With r2SCAN meta-GGA, we obtain for V5Sb (space group Cmmm) a V/N of 14.5 A^3/atom.

With r²SCAN+U, we obtain for MnV2TeO7 (space group P-1) a net magnetization of 0.64 μ_B/atom.

Calculations on LiCrSnCl6 (space group P-31c) with r²SCAN+U yield an occupied Cl 3p band centre relative to the VBM of -2.73 eV.

Calculations on Ta2Si (space group I4/mcm) with r2SCAN meta-GGA yield an interband ε2 averaged over 800–2500 nm of 32.

With r²SCAN+rVV10, we obtain for C14H20O5 (space group P2_1) an electron effective mass me* along the b direction of 1.6 m_e and an effective mass of electrons at an angle of 3° to the normal of the ab plane of 28 m_e.

With HSE06 hybrid DFT, we obtain for Tl3SeF (space group P2_1/m) a calculated direct band gap of 1.42 eV, a calculated band gap including spin-orbit coupling of 0.35 eV and a calculated direct gap Eg,dir with spin-orbit coupling included of 1.29 eV.

Calculations on NiTi2S4 (space group Fd-3m) with r2SCAN meta-GGA yield a mean atoms-in-molecules (AIM) basin volume for Ni of 12.6 Å3, a mean atoms-in-molecules (AIM) basin volume for Ti of 9.1 Å3 and a mean atoms-in-molecules (AIM) basin volume for S of 22.2 Å3.

Calculations on VS2 (space group P63/mmc) with r²SCAN with spin–orbit coupling yield a magnetic anisotropy energy density of -0.26 MJ/m³, a magneto-crystalline anisotropy energy E_MCA of -0.084 meV per magnetic atom and a magnetization due to electron spin of 0.20 T.

With r2SCAN meta-GGA, we obtain for CaMg2ZnF8 (space group Cmmm) a V/N of 12.2 A^3/atom.

Calculations on LiMn2P3O10 (space group P2_1/m) with r²SCAN+U yield a net magnetization of 0.00 μ_B/atom.

Calculations on Pd5Bi (space group Cmmm) with r2SCAN meta-GGA yield a V/N of 16.4 A^3/atom.

Calculations on C9H19Br2N3O5Pt (space group P-1) with r²SCAN+rVV10 yield a number of 2p electrons per carbon atom in filled states of 2.6, an occupied C 2p band centre relative to the VBM of -4.46 eV, a number of 2p electrons per oxygen atom in filled states of 4.7, an occupied O 2p band centre relative to the VBM of -3.04 eV, a number of 4p electrons per bromine atom in filled states of 5.4 and an occupied Br 4p band centre relative to the VBM of -1.17 eV.

With r2SCAN meta-GGA, we obtain for Cr3Ni5 (space group Cmmm) an ε2^inter(0.5 eV) of 93, an ε2^inter(0.75 eV) of 59, an ε2^inter(1 eV) of 43, an ε2^inter(1.25 eV) of 36, an ε2^inter(1.5 eV) of 29 and an ε2^inter(2 eV) of 30.

Calculations on Mg5Ni6Ga (space group Immm) with r2SCAN meta-GGA yield a plasma energy of 5.20 eV, an rms Fermi velocity ⟨v_F²⟩^(1/2) of 6.42 ×10⁵ m/s, a product of resistivity and mean free path of 12.9 ×10⁻¹⁶ Ω m², a minimum plasma frequency of 4.84 eV, a maximum Drude plasma frequency of 5.38 eV and a product of bulk resistivity and mean free path (ρ0λ) along the optimal axis of 12.1 ×10⁻¹⁶ Ω m².

Calculations on Cs2HgZnF6 (space group Fm-3m) with r2SCAN meta-GGA yield a formation energy relative to the convex hull of 0.0 meV/atom, a cohesive energy (E_coh) of 3.36 eV/atom, a calculated density of 6.36 g cm⁻³ and a SOC-corrected formation energy of -2.494 eV/atom.

With r2SCAN meta-GGA, we obtain for TiPd2Au3 (space group P2_1/m) a mean Bader charge on titanium atoms of 1.61 e, a mean Bader charge on palladium atoms of -0.24 e and a mean Bader charge on gold atoms of -0.38 e.

Calculations on CuPdTe4 (space group P2/m) with r²SCAN+rVV10 yield an unscreened free-electron (Drude) plasma energy of 4.60 eV, a minimum principal-axis bare plasma energy ħω_p,min of 2.95 eV, a lowest bulk plasmon energy of 16.62 eV, a −ε′/ε″ (633 nm) of 0.38, a solar energy absorption of an opaque layer of 39 % and a visible light transmission (VLT) through a 10 nm film of 30 %.

With r2SCAN meta-GGA, we obtain for Sr2YCu2AlO7 (space group Ima2) a conduction-band density-of-states effective mass of 2.2 m_e, a conduction-band effective DOS at 300 K of 8.2e+19 per cm³, a ΔE to next CB (same spin) of 0.00 eV, a hole effective mass of 0.61 m_e, a density of states effective mass of holes of 2.2 m_e and an effective density of states at the valence band edge at 300 K of 8e+19 per cm³.

With r2SCAN meta-GGA, we obtain for Mg3Au2Ga4 (space group C2/m) a g(EF) of 0.29 per eV per atom.

With r2SCAN meta-GGA, we obtain for BaMg2Sn4 (space group Immm) a Mg–Sn nearest-neighbor distance of 2.91 Å, a minimum Sn–Sn interatomic distance of 2.92 Å and a Ba–Sn nearest-neighbor distance of 3.68 Å.

With r2SCAN meta-GGA, we obtain for Y2CoCu (space group Amm2) a number of 4d electrons per yttrium atom in filled states of 2.2, a DOS-weighted average of E − EF over occupied Y 4d states of -1.78 eV, a number of 3d electrons per cobalt atom in filled states of 7.9, a DOS-weighted average of E − EF over occupied Co 3d states of -1.77 eV, a number of 3d electrons per copper atom in filled states of 9.7 and a DOS-weighted average of E − EF over occupied Cu 3d states of -3.40 eV.

Calculations on SrAgGa2Sn (space group Imm2) with r2SCAN meta-GGA yield a wavelength of the dip in R(λ) of 430 nm and a dip reflectance of 55 %.

With r2SCAN meta-GGA, we obtain for LaAu6Al4 (space group P-6m2) a formation enthalpy of -0.58 eV/atom.

With r2SCAN meta-GGA, we obtain for Zr2AuIn (space group P4/mmm) (remark: metallic, and in good metals electrons carry most of the heat) a B/G of 2.57, a longitudinal wave velocity of 4.23 km s⁻¹, a vt of 2.14 km s⁻¹, a mean sound speed of 2.40 km s⁻¹, a θD of 260 K and a lower limit of lattice thermal conductivity of 0.63 W/m·K.